First-principles data

Crystal	System	Functional	Remark	Result
Ca/Ti co-doped rocksalt AlN with 12.5% Ca and 12.5% Ti on the cation sites	zero pressure, one Al36Ca6Ti6N48 SQS	r2SCAN+rVV10	not checked against measurements	cell parameter a 4.183 Å
B1 MgO	(111) film clamped to the lattice of TiN, space group R-3m, pseudocubic axes a ≤ b ≤ c	r2SCAN+rVV10	not checked against measurements; functionals give different space groups	lattice parameter along the a axis 4.207 Å; lattice parameter b 4.207 Å; length of lattice vector c 4.207 Å; unit-cell volume per formula unit (V/Z) 18.62 Å3; largest departure of a unit-cell angle from 90° 0.5 deg